compound, method, "d_min(C–Ir), adsorbate C to surface Ir [Å]", "d_min(H–Ir), adsorbate H to surface Ir [Å]", "d_min(O–Ir), adsorbate O to surface Ir [Å]", longest carbon-carbon bond length in the adsorbate [Å], intra-adsorbate C–H bond length [Å], intra-adsorbate C–O bond length [Å]
CCCH2CH2CHO adsorbed on Ir(100), rev-vdW-DF2, 1.99, 1.78, 2.16, 1.54, 1.26, 1.41